Crystal; Symmetry; Case; Functional; Remark; Formation enthalpy [eV]
Ga4P3As; Amm2; neutral vacant gallium site (VGa) (next to 4 P), 32-atom cell, from the pure elements; r²SCAN; -; 4.70
PtPd2NiSi4; Pm; neutral antisite palladium on the platinum sublattice (PdPt) (site 1 of 2), 32-atom cell, from the pure elements; PBEsol; -; 0.27
rhombohedral Sb; R-3m; neutral nitrogen interstitial (N_i), 32-atom cell, from the pure elements; PBE; -; 2.07
SnGeSeTe; R3m; neutral vacant tin site (VSn), 28-atom cell, from the pure elements; revTPSS; doubtful: it includes the strain energy of another functional's geometry; 0.93
Ti5C2N3; R-3m; neutral oxygen interstitial (O_i), 40-atom cell, from the pure elements; PBEsol; -; 2.25
CuFeMn2O6; R3; neutral antisite iron on the copper sublattice (FeCu), 40-atom cell, from the pure elements; PBEsol; -; -0.40
TaWSSe3; P3m1; neutral Se vacancy (site 2 of 3), 24-atom cell, from the pure elements; r²SCAN+D3(BJ); -; 3.68
SiGe5N8; Pm; neutral vacant germanium site (VGe) (site 2 of 5), 28-atom cell, from the pure elements; PBEsol; doubtful: it includes the strain energy of another functional's geometry; 9.21
Sn2SiGeC4; P-4m2; neutral Sn-on-Si antisite, 32-atom cell, from the pure elements; PBEsol; -; 1.83
Al4PAs2Sb; P3m1; neutral vacant aluminum site (VAl) (next to 4 As), 32-atom cell, from the pure elements; LDA; doubtful: it includes the strain energy of another functional's geometry; 3.68
Ru2CoAl3; Cmmm; neutral vacant aluminum site (VAl) (14-fold site), 24-atom cell, from the pure elements; LDA; doubtful: it includes the strain energy of another functional's geometry; 4.68
ilmenite-type LiNbO3; R-3; neutral O vacancy, 40-atom cell, from the pure elements; MACE-MPA-0 (machine-learned potential); -; 4.66
Mo3B2; P4/mbm; neutral hydrogen interstitial (H_i), 30-atom cell, B-rich; r²SCAN+D3(BJ); -; 0.95
Mg2AlIn; P2/m; neutral Al vacancy, 32-atom cell, from the pure elements; PET-OMat-S (machine-learned potential); -; 0.45
GeBiSbTe4; C2/m; neutral vacant germanium site (VGe) (site 2 of 2), 42-atom cell, from the pure elements; MACE-MPA-0 (machine-learned potential); doubtful: it includes the strain energy of another functional's geometry; 0.51
WMoN2; P3m1; neutral vacant tungsten site (VW) (site 1 of 2), 32-atom cell, from the pure elements; r²SCAN; -; -0.24